Formula & Symmetry & System & Functional & Remark & Result & experimental value \\
\hline
orthorhombic Ga$_3$ZnAu$_4$Ba$_2$ & No. 21 & Si at the Ga position (SiGa) (4-fold site), substituted fraction x = 1/9 & PBEsol & - & N(E) within ~0.4 eV of E$_F$ 0.495 states/eV per atom & - \\
HgZn2S3 & Fdd2 & (010) surface, 5.9 Å film & HSE06 & - & calculated electronic band gap 2.8 eV & - \\
(0001) hexagonal Mn surface & No. 194 & thickness t = 5.9 Å & LDA & - & surface energy 3.4 J/m² & - \\
barium nickelate & P6$_3$mc, hexagonal & substitutional P impurity at the Ni site (P$_{Ni}$), x_P = 25% & TASK & - & net μ$_{spin}$ per cell 1 Bohr magnetons; largest on-site spin moment 0.814 Bohr magnetons & - \\
(100) tetragonal Ni$_3$Sb surface & No. 139 & thickness t = 7.3 Å & LDA & doubtful: it includes the strain energy of another functional's geometry & surface energy 2.2 J/m² & - \\
(11$\bar{2}$0) rhombohedral B$_5$P$_2$AsSb$_2$ surface & No. 160 & thickness t = 3.4 Å & MS0 & - & CBM depth below vacuum 4.0 eV & - \\
Sr2PtCd3Al4 & P-4m2 & - & r2SCAN & - & D$_{calc}$ 5.913 g/cm^3; mean nearest-neighbour distance 2.827 Å; average distance from Al to its 4 nearest neighbors 2.681 Å & - \\
tetragonal Al$_8$CuPt$_2$Ru & No. 89 & - & r²SCAN-L & - & N(E) within ~0.4 eV of E$_F$ 0.435 states/eV per atom & - \\
hexagonal Al$_6$Sr$_5$ & No. 187 & neutral missing Sr atom (VSr) (5-fold site), 33-atom supercell & HSE06 & - & N(E) within ~0.4 eV of E$_F$ 0.569 states/eV per atom & - \\
trigonal V$_2$TiBaO$_8$ & No. 164 & S at the O position ($\mathrm{S_{O}}$) (1-fold site), substituted fraction x = 1/24 & r2SCAN & - & ΔE$_{sub}$ 2.1 eV & - \\
tetragonal Ag$_2$Pd$_9$Cr & No. 123 & Cd at the Pd position (CdPd) (site 1 of 4), substituted fraction x = 1/18 & GAM & not the ground state; doubtful & net μ$_{spin}$ per cell 6.96 Bohr magnetons & - \\
tetragonal Pd$_9$ZrCa$_2$ & No. 123 & neutral Pd self-interstitial ($\mathrm{Pd_{i}}$), 24-atom supercell, referenced to the pure elements & OFR2 & doubtful: it includes the strain energy of another functional's geometry & defect formation enthalpy ΔH$_f$ 1.5 eV & - \\
triclinic NiCo$_3$Ti$_2$SiGe$_3$ & No. 1 & - & r2SCAN & - & D$_{calc}$ 7.136 g/cm^3; mean nearest-neighbour distance 2.341 Å; lattice parameter a 5.179 Å; unit-cell edge length b 5.181 Å; cell parameter along the c axis 5.635 Å; average distance from Si to its 5 nearest neighbors 2.231 Å & - \\
VMgI$_4$ & - & neutral missing I atom ($\mathrm{Va_{I}}$) (next to 2 Mg and 1 V) in a sheet, 36-atom supercell & HSEsol & - & CBM depth below vacuum 2.9 eV & - \\
Pd4Au3 & Immm & (010) surface, 3.9 Å film & HISS & - & calculated electronic band gap 0.0 eV & - \\
V4AgTe8 & F-43m & - & LDA & - & magnetic moment per atom 0.5 μ_B/atom & - \\
KTe & P63/mmc & (11-20) surface, 13.9 Å film & HSE12 & - & calculated smallest valence-to-conduction band gap at the same k-point 1.791 eV & - \\
Zn2STe & R3m & - & PBE0@PBE & - & calculated largest energy gap near the Fermi level 1.849 eV; calculated energy gap between occupied and unoccupied states 1.849 eV & ZnS0.5Te0.5 (alloy): band gap = 2.36 eV \\
(101) tetragonal SnIn$_2$Ag$_2$ surface & No. 127 & thickness t = 6.1 Å & HSE06 & doubtful & N(E) within ~0.2 eV of E$_F$ 0.304 states/eV per atom & - \\
LiNbO3-type SnZnO$_3$ & No. 161 & - & DD-r²SCANH & - & calculated electronic band gap 3.8 eV & band gap = 3.4 eV \\
rhombohedral Zn$_3$Cd$_4$S$_5$Te$_2$ & No. 160 & - & PBEsol & - & calculated energy gap between occupied and unoccupied states 0.000 eV & - \\
(001) monoclinic Al$_3$GaW$_3$Ge$_2$ surface & No. 5 & thickness t = 6.7 Å & optPBE-vdW & - & N(E) within ~0.2 eV of E$_F$ 0.647 states/eV per atom & - \\
(001) monoclinic Zn$_2$AuPd$_8$ surface & No. 12 & thickness t = 17.8 Å & PBEsol & - & surface energy 1.9 J/m² & - \\
(110) orthorhombic InLa$_3$Ge surface & No. 69 & thickness t = 8.7 Å & HSE06 & doubtful: it includes the strain energy of another functional's geometry & surface energy 1.0 J/m² & - \\
(11$\bar{2}$0) hexagonal BeLiAs surface & No. 186 & thickness t = 7.7 Å & HISS & - & CBM depth below vacuum 2.7 eV & - \\
rhombohedral CdSrAsI & No. 166 & ultrathin sheet, thickness of 2 layers & optB88-vdW & - & ionisation energy 5.7 eV & - \\
(010) orthorhombic FeTlBr$_3$ surface & No. 62 & thickness t = 5.7 Å & r2SCAN & - & ionisation energy 5.5 eV & - \\
Y2Ni2Cu3 & C2/m & (100) surface, 4.4 Å film & PBEsol+DMFT & - & largest screened d-shell local moment in the paramagnetic phase 0.040 Bohr magnetons; max. d-shell μ$_{inst}$ 0.982 Bohr magnetons; quasiparticle mass enhancement 1.137 & - \\
trigonal AlAsSiS & No. 156 & ultrathin sheet, thickness 1 layer & r²SCAN+D4+SOC & - & cleavage energy 0.2 J/m² & - \\
Fr2ZnCdAs2 & Amm2 & - & HSE06 & - & volume 35 A^3/atom & - \\
(11$\bar{2}$0) trigonal CrMo$_2$VN$_4$ surface & No. 156 & thickness t = 6.9 Å & PBEsol & - & electron work function 4.2 eV & - \\
(001) marcasite-type RuN$_2$ surface & - & thickness t = 6.7 Å & LDA & - & N(E) within ~0.2 eV of E$_F$ 0.495 states/eV per atom & - \\